Relaxed structures from a DFT study of N on C's site at the Si core of the 90° Shockley partial in SiC (F-43m)

They can include metastable forms and reference structures, such as a clean host or a free molecule. Learned potentials proposed many of the starting structures, and made any amorphous part.

The defect in the dipole's cell (C287NSi288, charge +1), relaxed in r2SCAN:
576
Lattice="15.0888 -15.1411 0.0158 16.9147 15.1411 -0.0209 0 0 12.3218" pbc="T T T"
Si 17.458 -12.284 0.011
C 12.054 -10.413 0.01
Si 13.836 -9.778 0.009
C 8.443 -7.879 0.016
C 13.823 -7.88 0.007
Si 15.609 -7.255 0.006
C 15.644 -5.362 0.006
C 20.928 -5.382 0.006
Si 22.701 -4.788 0.022
Si 6.599 -4.695 0.009
Si 12.086 -4.715 0.006
Si 17.434 -4.735 0.003
C 22.753 -2.902 0.024
C 27.845 -2.917 0.007
C 6.527 -2.802 0.005
C 12.188 -2.798 0.011
C 17.538 -2.845 0.001
Si 2.874 -2.195 0.01
Si 14.037 -2.201 0.005
C 2.616 -0.308 0.031
C 14.264 -0.314 0.014
Si 0.809 0.322 0.003
Si 16.091 0.328 -0.004
Si 6.049 0.364 0.015
C 16.274 2.212 -0.001
C 27.268 2.159 0.005
C 11.079 2.331 0
Si 18.082 2.845 -0.005
Si 29.044 2.83 -0.007
Si 12.828 2.904 -0.007
C 18.153 4.734 0.001
C 23.549 4.683 0.028
C 12.867 4.762 0.006
Si 25.351 5.331 0.004
Si 14.631 5.38 0.001
Si 19.951 5.356 0.005
C 9.341 7.239 -0.003
C 14.636 7.255 0.006
C 19.967 7.254 0.002
Si 11.105 7.852 0.019
Si 16.401 7.889 -0.001
Si 21.756 7.888 0.006
C 11.082 9.713 0.047
C 16.363 9.775 -0.004
C 21.732 9.791 -0.004
Si 12.828 10.356 0.005
Si 18.127 10.41 -0.008
C 18.031 12.299 -0.015
Si 14.47 12.908 -0.018
Si 10.9 0.501 0.133
Si 23.545 2.756 0.065
Si 24.523 -2.324 0.17
C 25.056 -0.5 0.606
Si 8.808 0.5 1.172
C 26.59 -0.493 1.316
C 9.415 -2.72 1.448
C 13.052 -12.934 1.546
Si 14.814 -12.295 1.55
C 14.738 -10.404 1.548
C 20.032 -10.368 1.531
Si 16.506 -9.771 1.547
C 11.13 -7.884 1.547
C 16.491 -7.884 1.545
C 21.777 -7.884 1.538
Si 12.929 -7.254 1.548
Si 18.262 -7.252 1.544
C 18.292 -5.369 1.544
C 7.552 -5.292 1.546
C 12.965 -5.346 1.548
Si 20.068 -4.755 1.546
Si 9.368 -4.668 1.507
Si 14.775 -4.732 1.547
C 20.149 -2.87 1.54
C 14.879 -2.836 1.549
Si 11.318 -2.181 1.529
Si 16.7 -2.206 1.54
C 22.17 -0.382 1.489
C 16.929 -0.318 1.527
Si 18.762 0.312 1.498
Si 30.173 0.312 1.511
C 3.262 2.229 1.533
C 13.638 2.217 1.541
C 18.959 2.2 1.528
C 8.454 2.312 1.464
Si 20.796 2.805 1.533
Si 4.982 2.904 1.516
Si 10.199 2.949 1.524
Si 15.43 2.853 1.54
C 15.493 4.736 1.542
C 20.846 4.71 1.543
C 26.244 4.668 1.539
C 10.222 4.791 1.538
Si 6.696 5.402 1.507
Si 11.99 5.383 1.545
Si 17.276 5.37 1.541
C 17.29 7.259 1.541
C 22.668 7.255 1.549
Si 13.748 7.874 1.547
Si 19.072 7.892 1.54
C 13.714 9.749 1.548
C 19.041 9.788 1.535
Si 15.463 10.396 1.536
Si 20.82 10.431 1.535
C 15.371 12.281 1.524
Si 17.109 12.931 1.523
C 16.887 14.822 1.518
Si 11.131 -9.805 1.551
Si 23.547 -7.294 1.55
Si 7.545 -7.232 1.558
C 23.543 -5.448 1.559
Si 25.292 -4.838 1.625
C 3.826 -2.812 1.555
Si 21.925 -2.273 1.554
Si 26.965 -2.329 1.555
Si 5.609 -2.144 1.566
C 5.339 -0.257 1.61
N 11.758 -0.274 1.594
Si 3.478 0.344 1.562
Si 13.513 0.347 1.561
Si 26.269 2.727 1.552
Si 22.655 5.329 1.567
C 11.989 7.242 1.556
C 25.263 -2.996 1.715
C 24.383 2.108 1.656
Si 23.92 0.232 1.869
C 9.116 -0.286 2.887
Si 8.594 -2.112 3.028
C 29.278 -0.336 3.011
Si 21.34 0.268 3.018
Si 27.401 0.265 2.963
C 11.024 2.221 3.049
Si 7.579 2.947 3.015
C 7.582 4.798 3.041
C 15.715 -12.925 3.088
Si 17.464 -12.286 3.092
C 12.05 -10.42 3.088
C 17.395 -10.402 3.087
Si 13.834 -9.782 3.087
Si 19.149 -9.761 3.081
C 8.442 -7.882 3.096
C 13.823 -7.884 3.086
C 19.132 -7.889 3.083
Si 15.609 -7.257 3.085
Si 20.896 -7.275 3.08
Si 10.236 -7.233 3.084
C 15.645 -5.365 3.085
C 20.904 -5.418 3.085
C 10.256 -5.298 3.07
Si 22.67 -4.847 3.092
Si 12.077 -4.704 3.083
Si 17.433 -4.736 3.083
Si 6.652 -4.639 3.094
C 22.676 -3.021 3.09
C 27.848 -2.903 3.102
C 12.157 -2.779 3.087
C 17.534 -2.848 3.081
C 6.651 -2.666 3.09
Si 2.866 -2.197 3.088
Si 14.028 -2.195 3.09
Si 19.327 -2.224 3.078
C 2.625 -0.306 3.086
C 14.266 -0.308 3.104
C 19.543 -0.336 3.056
Si 0.822 0.324 3.07
Si 16.102 0.329 3.082
Si 10.854 0.356 3.109
C 16.281 2.213 3.077
C 21.657 2.157 3.096
C 27.243 2.164 3.064
C 5.827 2.348 3.068
Si 18.089 2.843 3.073
Si 29.032 2.819 3.06
Si 12.795 2.861 3.082
C 12.847 4.733 3.083
C 18.158 4.736 3.078
C 23.546 4.682 3.128
Si 25.352 5.327 3.086
Si 9.343 5.399 3.073
Si 14.62 5.366 3.083
Si 19.958 5.359 3.082
C 9.34 7.249 3.082
C 14.629 7.244 3.085
C 19.977 7.265 3.08
Si 11.108 7.847 3.102
Si 16.397 7.884 3.081
Si 21.772 7.905 3.085
C 11.091 9.698 3.129
C 16.36 9.77 3.076
C 21.764 9.831 3.075
Si 12.827 10.359 3.094
Si 18.124 10.407 3.073
C 18.026 12.296 3.064
Si 14.465 12.917 3.055
Si 6.017 0.498 3.21
Si 23.533 2.757 3.185
Si 24.357 -2.349 3.267
C 23.843 -0.514 3.732
Si 8.114 0.507 4.252
C 22.303 -0.503 4.405
C 26.733 -0.38 4.548
C 8.443 2.316 4.547
C 13.038 -12.937 4.622
Si 14.808 -12.3 4.627
C 14.734 -10.408 4.628
C 20.031 -10.365 4.629
Si 11.149 -9.781 4.629
Si 16.503 -9.774 4.627
C 11.14 -7.87 4.623
C 16.488 -7.886 4.626
C 21.779 -7.882 4.621
Si 18.259 -7.256 4.623
Si 23.547 -7.285 4.637
Si 7.543 -7.234 4.637
Si 12.934 -7.246 4.623
C 18.287 -5.376 4.624
C 23.545 -5.431 4.645
C 7.55 -5.3 4.632
C 12.968 -5.342 4.619
Si 20.061 -4.768 4.623
Si 9.362 -4.667 4.625
Si 14.776 -4.73 4.623
C 20.135 -2.894 4.621
C 3.809 -2.83 4.622
C 14.881 -2.838 4.623
C 9.402 -2.734 4.62
Si 21.907 -2.33 4.612
Si 26.959 -2.272 4.632
Si 16.699 -2.205 4.621
Si 5.575 -2.144 4.629
C 16.927 -0.318 4.617
Si 3.42 0.336 4.645
Si 18.739 0.316 4.601
Si 30.152 0.31 4.57
C 3.256 2.229 4.621
C 13.637 2.222 4.622
C 18.946 2.205 4.616
Si 20.776 2.82 4.621
Si 26.339 2.807 4.637
Si 4.979 2.909 4.619
Si 10.196 2.898 4.6
Si 15.426 2.851 4.62
C 15.493 4.735 4.622
C 20.839 4.72 4.627
C 26.279 4.713 4.621
C 10.22 4.76 4.605
Si 22.647 5.341 4.649
Si 6.699 5.399 4.593
Si 11.985 5.372 4.627
Si 17.277 5.367 4.62
C 11.988 7.234 4.638
C 17.29 7.256 4.62
C 22.664 7.26 4.63
Si 13.748 7.869 4.627
Si 19.071 7.887 4.62
C 13.716 9.742 4.627
C 19.038 9.781 4.613
Si 15.462 10.397 4.615
Si 20.815 10.422 4.614
C 15.37 12.287 4.602
Si 17.11 12.932 4.601
C 16.889 14.825 4.583
Si 25.301 -4.827 4.684
C 25.278 -2.975 4.74
Si 11.288 -2.155 4.658
C 5.169 -0.281 4.678
C 11.581 -0.27 4.684
Si 13.437 0.346 4.656
C 24.557 2.142 4.741
Si 24.988 0.258 4.954
C 7.829 -0.286 5.958
Si 21.512 0.26 6.048
Si 8.316 -2.14 6.096
C 19.628 -0.338 6.102
C 29.361 -0.339 6.126
Si 27.567 0.263 6.081
C 21.689 2.158 6.137
C 5.876 2.256 6.144
Si 7.588 2.933 6.102
C 7.581 4.787 6.126
Si 9.346 5.385 6.147
C 18.031 12.299 6.145
Si 14.47 12.908 6.143
C 15.709 -12.925 6.17
Si 17.458 -12.284 6.172
C 12.054 -10.413 6.171
C 17.395 -10.397 6.168
Si 13.836 -9.777 6.17
Si 19.148 -9.743 6.162
C 8.442 -7.88 6.177
C 13.822 -7.878 6.166
C 19.137 -7.87 6.163
Si 15.608 -7.253 6.167
Si 20.907 -7.256 6.162
Si 10.24 -7.242 6.165
C 15.643 -5.361 6.166
C 20.928 -5.383 6.167
C 10.271 -5.327 6.151
Si 22.701 -4.788 6.183
Si 6.599 -4.696 6.172
Si 12.087 -4.715 6.163
Si 17.432 -4.734 6.164
C 22.752 -2.902 6.185
C 27.845 -2.917 6.168
C 6.525 -2.804 6.166
C 12.192 -2.82 6.161
C 17.535 -2.844 6.162
Si 2.874 -2.195 6.171
Si 14.032 -2.197 6.165
Si 19.336 -2.221 6.153
C 2.618 -0.307 6.191
C 14.291 -0.313 6.165
Si 0.81 0.323 6.164
Si 16.092 0.326 6.154
Si 6.05 0.362 6.177
C 16.277 2.212 6.159
C 27.268 2.159 6.166
C 11.075 2.344 6.152
Si 18.081 2.845 6.156
Si 23.544 2.756 6.226
Si 29.044 2.83 6.154
Si 12.827 2.903 6.163
C 18.153 4.734 6.162
C 23.549 4.683 6.189
C 12.869 4.765 6.166
Si 25.351 5.331 6.165
Si 14.631 5.381 6.164
Si 19.951 5.356 6.165
C 9.342 7.238 6.157
C 14.637 7.256 6.167
C 19.967 7.254 6.163
Si 11.105 7.852 6.18
Si 16.402 7.89 6.161
Si 21.756 7.888 6.167
C 11.082 9.713 6.208
C 16.364 9.776 6.156
C 21.731 9.79 6.157
Si 12.828 10.356 6.166
Si 18.128 10.41 6.153
Si 24.523 -2.325 6.331
Si 10.913 0.504 6.302
C 25.055 -0.5 6.767
Si 8.812 0.504 7.327
C 26.589 -0.493 7.477
C 9.409 -2.732 7.61
C 22.168 -0.382 7.65
C 8.45 2.316 7.626
C 13.053 -12.934 7.707
Si 14.814 -12.294 7.711
C 14.738 -10.403 7.709
C 20.032 -10.368 7.691
Si 11.131 -9.804 7.712
Si 16.506 -9.77 7.708
C 11.13 -7.885 7.708
C 16.49 -7.882 7.706
C 21.777 -7.884 7.698
Si 12.928 -7.253 7.709
Si 18.262 -7.251 7.705
Si 23.548 -7.296 7.711
Si 7.544 -7.232 7.719
C 18.291 -5.368 7.705
C 23.543 -5.448 7.72
C 7.55 -5.297 7.708
C 12.964 -5.348 7.709
Si 20.067 -4.754 7.706
Si 9.365 -4.663 7.669
Si 14.771 -4.729 7.708
C 20.148 -2.87 7.701
C 3.825 -2.813 7.716
C 14.875 -2.834 7.71
Si 21.924 -2.273 7.714
Si 26.965 -2.329 7.716
Si 11.333 -2.152 7.689
Si 16.696 -2.203 7.701
Si 5.608 -2.145 7.728
C 16.932 -0.317 7.688
Si 3.479 0.344 7.723
Si 13.5 0.331 7.721
Si 18.76 0.312 7.66
Si 30.173 0.313 7.671
C 3.262 2.229 7.693
C 13.648 2.22 7.702
C 18.959 2.2 7.689
Si 26.269 2.727 7.713
Si 20.796 2.805 7.694
Si 4.982 2.904 7.676
Si 10.2 2.947 7.685
Si 15.427 2.853 7.702
C 15.496 4.737 7.703
C 20.846 4.71 7.704
C 26.243 4.667 7.7
C 10.222 4.793 7.699
Si 22.654 5.329 7.728
Si 6.697 5.401 7.668
Si 11.99 5.383 7.705
Si 17.277 5.37 7.702
C 11.99 7.243 7.717
C 17.291 7.26 7.702
C 22.667 7.253 7.71
Si 13.749 7.875 7.708
Si 19.072 7.892 7.701
C 13.714 9.75 7.709
C 19.041 9.788 7.696
Si 15.463 10.396 7.697
Si 20.82 10.431 7.696
C 15.371 12.281 7.684
Si 17.109 12.931 7.684
C 16.888 14.822 7.678
Si 25.292 -4.839 7.786
C 5.339 -0.257 7.772
C 11.756 -0.3 7.753
C 24.383 2.107 7.817
C 25.263 -2.996 7.876
Si 23.918 0.232 8.03
C 9.094 -0.279 9.055
Si 27.401 0.265 9.124
C 15.715 -12.925 9.249
C 12.05 -10.42 9.249
C 17.395 -10.401 9.247
Si 13.833 -9.781 9.249
Si 19.15 -9.76 9.241
C 13.822 -7.882 9.248
C 19.132 -7.888 9.243
Si 15.608 -7.255 9.246
Si 20.896 -7.275 9.241
Si 10.235 -7.232 9.244
C 15.644 -5.363 9.246
C 20.904 -5.418 9.246
C 10.256 -5.301 9.232
Si 12.078 -4.704 9.248
Si 17.432 -4.735 9.245
C 17.532 -2.847 9.242
Si 2.866 -2.197 9.249
Si 19.325 -2.224 9.239
Si 8.595 -2.106 9.18
C 2.625 -0.306 9.248
C 19.541 -0.335 9.219
C 29.278 -0.335 9.171
Si 0.822 0.324 9.231
Si 16.103 0.326 9.247
Si 21.339 0.269 9.18
C 11.018 2.235 9.222
C 16.285 2.212 9.239
C 27.243 2.164 9.225
C 5.824 2.351 9.229
Si 18.088 2.843 9.234
Si 29.032 2.819 9.221
Si 7.578 2.948 9.174
Si 12.792 2.858 9.235
C 12.847 4.735 9.244
C 18.159 4.736 9.239
C 7.581 4.8 9.203
Si 25.352 5.327 9.247
Si 9.343 5.397 9.235
Si 14.62 5.366 9.242
Si 19.958 5.359 9.243
C 9.34 7.249 9.244
C 14.629 7.245 9.246
C 19.977 7.265 9.241
Si 16.397 7.884 9.241
Si 21.771 7.905 9.245
C 16.36 9.771 9.237
C 21.763 9.83 9.236
Si 18.124 10.407 9.234
C 18.026 12.296 9.225
Si 14.465 12.917 9.216
Si 17.464 -12.285 9.253
C 8.442 -7.883 9.257
Si 22.67 -4.847 9.253
Si 6.651 -4.639 9.253
C 22.676 -3.021 9.25
C 27.848 -2.903 9.263
C 12.161 -2.802 9.26
C 6.647 -2.668 9.252
Si 14.022 -2.19 9.252
C 14.292 -0.307 9.276
Si 10.86 0.349 9.255
C 21.657 2.156 9.257
Si 23.533 2.757 9.346
C 23.545 4.682 9.289
Si 11.108 7.847 9.263
C 11.091 9.698 9.29
Si 12.827 10.359 9.255
Si 24.357 -2.349 9.428
Si 6.012 0.501 9.374
C 23.843 -0.514 9.893
Si 8.104 0.512 10.407
C 22.303 -0.503 10.566
C 26.733 -0.38 10.708
Si 30.152 0.31 10.731
C 8.441 2.319 10.71
C 16.889 14.825 10.744
C 13.038 -12.937 10.783
Si 14.808 -12.3 10.788
C 14.734 -10.408 10.789
C 20.03 -10.364 10.791
Si 11.149 -9.781 10.79
Si 16.504 -9.774 10.788
C 11.14 -7.871 10.784
C 16.488 -7.886 10.787
C 21.779 -7.882 10.782
Si 18.259 -7.256 10.783
Si 23.547 -7.285 10.798
Si 7.543 -7.233 10.797
Si 12.934 -7.246 10.788
C 18.287 -5.376 10.785
C 23.545 -5.431 10.806
C 7.549 -5.3 10.793
C 12.969 -5.342 10.787
Si 20.062 -4.768 10.784
Si 25.301 -4.827 10.845
Si 9.361 -4.666 10.782
Si 14.776 -4.73 10.786
C 20.135 -2.894 10.782
C 3.808 -2.831 10.784
C 14.881 -2.838 10.787
C 9.401 -2.734 10.78
Si 21.907 -2.33 10.772
Si 26.959 -2.272 10.793
Si 11.285 -2.156 10.808
Si 16.699 -2.205 10.783
Si 5.573 -2.145 10.787
C 5.167 -0.283 10.842
C 16.928 -0.318 10.786
Si 3.418 0.336 10.807
Si 13.436 0.347 10.804
Si 18.74 0.316 10.766
C 3.255 2.229 10.782
C 13.637 2.222 10.781
C 18.946 2.205 10.779
Si 20.776 2.82 10.782
Si 26.339 2.807 10.798
Si 4.978 2.91 10.78
Si 10.194 2.899 10.755
Si 15.426 2.851 10.776
C 15.493 4.735 10.782
C 20.839 4.72 10.788
C 26.279 4.713 10.783
C 10.219 4.761 10.773
Si 22.647 5.341 10.81
Si 6.698 5.4 10.754
Si 11.985 5.372 10.786
Si 17.276 5.367 10.78
C 11.988 7.234 10.799
C 17.29 7.256 10.781
C 22.664 7.26 10.791
Si 13.748 7.869 10.787
Si 19.07 7.887 10.78
C 13.716 9.741 10.788
C 19.037 9.781 10.774
Si 15.462 10.397 10.776
Si 20.814 10.422 10.774
C 15.37 12.287 10.763
Si 17.11 12.932 10.762
C 25.278 -2.975 10.901
C 11.573 -0.271 10.876
C 24.557 2.142 10.902
Si 24.988 0.258 11.114
C 7.835 -0.281 12.123
Si 8.314 -2.136 12.246
Si 21.514 0.259 12.209
Si 27.567 0.263 12.242
C 15.709 -12.926 12.331
C 17.395 -10.397 12.329
Si 19.147 -9.743 12.324
C 19.137 -7.87 12.324
Si 20.907 -7.255 12.323
Si 10.241 -7.243 12.325
C 10.272 -5.325 12.311
Si 19.339 -2.222 12.314
C 19.63 -0.339 12.264
C 29.361 -0.339 12.287
C 21.689 2.158 12.299
C 5.876 2.256 12.305
Si 7.587 2.934 12.261
C 7.58 4.787 12.289
Si 9.344 5.387 12.309
